Simulation summary

Crystal, Symmetry, Functional, Shear modulus of elasticity [GPa], Young's modulus [GPa]
Cs2KAs, F-43m, r²SCAN+rVV10, 7, 19